According to r²SCAN, Na2Y2SnS6 in C2/m has a field gradient Vzz (Sn) of -6.37 ×10²¹ V/m² and a field gradient's asymmetry (Sn) of 0.10.
At the r²SCAN level, NbCo2B2 (niobium cobalt boride) in I4/mmm shows a field gradient Vzz (Nb) of -7.57 ×10²¹ V/m², a field gradient's asymmetry (Nb) of 0.00, a quadrupole coupling size (Nb) of 58.6 MHz, a highest NQR line (Nb) of 9.76 MHz, a field gradient Vzz (Co) of 2.55 ×10²¹ V/m² and a field gradient's asymmetry (Co) of 0.00.
At the r2SCAN+rVV10 level, PrKSiS4 in P2_1 shows a field gradient Vzz (K) of 0.83 ×10²¹ V/m², a field gradient's asymmetry (K) of 0.45, a quadrupole coupling size (K) of 1.21 MHz, a highest NQR line (K) of 0.623 MHz, a field gradient Vzz (Si) of -1.21 ×10²¹ V/m² and a field gradient's asymmetry (Si) of 0.40.
According to r2SCAN+U, Tutton's salt K2Fe(SO4)2·6H2O has a field gradient Vzz (K) of -0.79 ×10²¹ V/m², a field gradient's asymmetry (K) of 0.86, a quadrupole coupling size (K) of 1.15 MHz, a highest NQR line (K) of 0.642 MHz, a field gradient Vzz (Fe) of 16.7 ×10²¹ V/m² and a field gradient's asymmetry (Fe) of 0.22.
According to r²SCAN, FeAsP in P2_1/c has a field gradient Vzz (Fe) of 10.3 ×10²¹ V/m², a field gradient's asymmetry (Fe) of 0.95, a field gradient Vzz (As) of -18.9 ×10²¹ V/m², a field gradient's asymmetry (As) of 0.81, a quadrupole coupling size (As) of 142 MHz and a highest NQR line (As) of 78.3 MHz.
At the r²SCAN level, LiCaMnH8 (lithium calcium manganese hydride) in I-4 shows a field gradient Vzz (Li) of 0.032 ×10²¹ V/m², a field gradient's asymmetry (Li) of 0.00, a quadrupole coupling size (Li) of 0.031 MHz, a highest NQR line (Li) of 0.016 MHz, a field gradient Vzz (Ca) of 1.29 ×10²¹ V/m² and a field gradient's asymmetry (Ca) of 0.00.
At the r²SCAN level, K3YAs2O8 in P-3m1 shows a field gradient Vzz (Y) of 0.32 ×10²¹ V/m², a field gradient's asymmetry (Y) of 0.00, a field gradient Vzz (As) of -9.08 ×10²¹ V/m², a field gradient's asymmetry (As) of 0.00, a quadrupole coupling size (As) of 68.3 MHz and a highest NQR line (As) of 34.2 MHz.
At the r²SCAN level, Ti2MnCo intermetallic in P4/mmm shows a field gradient Vzz (Ti) of 0.66 ×10²¹ V/m², a field gradient's asymmetry (Ti) of 0.05, a quadrupole coupling size (Ti) of 3.97 MHz, a highest NQR line (Ti) of 0.849 MHz, a field gradient Vzz (Mn) of 1.97 ×10²¹ V/m² and a field gradient's asymmetry (Mn) of 0.01.